First-principles data

PbIrPAs [P3m1], (0001) biaxial strain, ε = -2% by DFT-r2SCAN => perpendicular strain ε⊥ along the (0001) normal 0.688 %
InCo₃BiS₂ [R-3m], (0001) biaxial strain, ε = -3% by DFT-PBEsol => perpendicular strain ε⊥ along the (0001) normal 1.864 %
PtHgIn [P3m1], (0001) biaxial strain, ε = -2.4% by DFT-r2SCAN => perpendicular strain ε⊥ along the (0001) normal 3.079 %
ordered In₁.₅Ga₀.₅O₃ [R3], (0001) biaxial strain, ε = +2% by DFT-PBE => perpendicular strain ε⊥ along the (0001) normal -1.767 %